DFT results

Ag10P2S8ICl3 in Cm by PBE → average distance d_avg from Cl to the 3 nearest atoms 2.651 Å, average distance d_avg from I to the 3 nearest atoms 2.836 Å
ordered Ag₅PS₄I₁.₅Cl₀.₅ in #8 by PBE → average distance d_avg from Cl to the 3 nearest atoms 2.692 Å, average distance d_avg from I to the 3 nearest atoms 2.874 Å